Pd_n cluster (n = 5) on silylated α-cristobalite SiO2(101) (OSiMe3 coverage 2.4 nm⁻², OH coverage 2.4 nm⁻²), lowest-lying isomer found, unreacted with the support by rev-vdW-DF2 (remark: the same calculation in r2SCAN+rVV10 missed its lab check; may include a change of the surface itself; an atom lies within the surface; rests on an intact structure that is metastable against reacting with the surface) → average adatom–adatom binding energy per atom of the cluster, isolated-adatom reference (positive = attractive) 0.65 eV, energy cost of splitting off one atom as an isolated adatom 1.01 eV
chlorinated m-HfO2(-111) with 2.3 on-top Cl and 6.9 bridge-site Cl per nm², recoil ejection of O from the surface, velocity given to the O atom at 50° from the outward normal, random unshadowed azimuth, O-Hf bonds to the surface: 3, 2.20 Å beneath the highest atom, 1.31 nm² cell, T = 0 K by r2SCAN molecular dynamics (remark: not checked against measurements; may be off, as the trajectory didn't conserve energy well; it probably has to squeeze past another atom; from the kinematics of one elastic head-on hit from behind, so not a sputtering threshold) → minimum incident He ion energy to reach the recoil threshold 21.1 eV, minimum incident Ne ion energy to reach the recoil threshold 13.7 eV, minimum incident Ar ion energy to reach the recoil threshold 16.5 eV, minimum incident Kr ion energy to reach the recoil threshold 25.1 eV, minimum incident Xe ion energy to reach the recoil threshold 34.9 eV, minimum incident electron energy to transfer the threshold recoil energy 90.4 keV